YAuAl4Si2 (R-3m) | DFT (r2SCAN) | L* value 77 | CIELAB red-green coordinate a* -4 | CIELAB yellow-blue coordinate b* 1 | C* value in CIELAB color space 4
spinel HgCr2Se4 | hybrid DFT (HSE06) | calculated band-gap energy 0.5 eV; vs experiment: band gap = 0.84 eV (spinel, 300 K, optical measurements)